monoclinic Sc$_3$Al$_2$BN$_6$ (space group C2/m); PBEsol; average B-site bond length (6 nearest neighbors): 2.078 Å